| Compound | Symmetry | Case | Method | Mean atomic volume [A^3/atom] |
|---|---|---|---|---|
| trigonal Si2CGe | No. 156 | +1.6% uniaxial deformation along [11-20] | GFN1-xTB (tight binding) | 16.7 |